r²SCAN+rVV10 predicts that a top Ni atom (originally bonded to 5 F) carrying 2 HCOO (the surface has 2 F fewer) on (110) surface of NiF2 (1.20 nm² supercell) has a Bader atomic charge of Ni of 1.44 e, a combined Bader charge of the ligands of -1.28 e, an outward relaxation of the Ni atom of 0.08 angstrom, a minimum Ni-surface bond length of 2.01 angstrom and a Nb(Ni–surface), remaining of 4.

r²SCAN+rVV10 gives nickel on the bismuth site in tellurobismuthite (bismuth telluride) a Bader charge of the Ni atom in charge state +1 of 0.26 e, a Bader charge of the Ni atom in charge state 0 of 0.37 e and a Bader charge of the Ni atom in charge state -1 of 0.50 e.